DFT results

Within ωB97M-V//ωB97X-D3(BJ), the gas-phase dissociative ionization e⁻ + GaI2 → GaI⁺ + I + 2 e⁻ (remark: not checked against measurements) is found to have a thermodynamic threshold (T = 0 K) of 10.01 eV.